formula  space group  system  functional  remark  result
hydrogen at an interstitial site near the junction of orthorhombic-phase Hf₀.₅Zr₀.₅O₂(100) and amorphous Al₂O₃  -  0.1 Å from interface 1 in a-Al₂O₃, bonded to 1 O for q = +1 and to 2 Al for q = -1  HSE06  one site in one model; its depth differs with its charge; this method missed its lab check  thermodynamic transition level (+1/-1) with respect to the valence band maximum of orthorhombic Hf₀.₅Zr₀.₅O₂ 4.06 eV; ε(+1/-1) below the CBM of orthorhombic Hf₀.₅Zr₀.₅O₂ 1.51 eV; (+1/-1) charge transition level above the a-Al₂O₃ VBM 3.72 eV; trap depth below the conduction band of amorphous Al₂O₃, +1/-1 transition 1.72 eV
excess Zr atom in non-crystalline HfO₂  -  net charge +3, mean of per-cell minimum-energy sites  r²SCAN  a learned potential made the glass; charge or spin leaves the guest in some cells  Bader charge of Zr 2.50 e; net spin moment 1 μ_B
borosilicate glass with four B to 15 Si (modelled as Si30B8O72)  -  reaction Si-O + HCl → Si-Cl + H-O of one molecule with one Si-O bond, at one 1.61 Å bond picked as typical, with the attacked Si bonded to 4 O, and the leaving O to 2 Si at an angle of 144° to the bond  r2SCAN on r2SCAN+rVV10 geometries  not checked against measurements; the glass is a bond-switching model  relative energy ΔE of the reactant complex (free gas + empty glass = 0) -0.19 eV
diamond cubic Si  Fd-3m  N on Si's site next to Pt on Si's site, net spin 0 μB at charge +1 and 1 μB at charge 0  DD-r2SCAN  one charge is never the lowest (negative U)  (1+/0) thermodynamic transition level above the valence band edge 0.51 eV; (1+/0) thermodynamic transition level below the conduction band edge 0.64 eV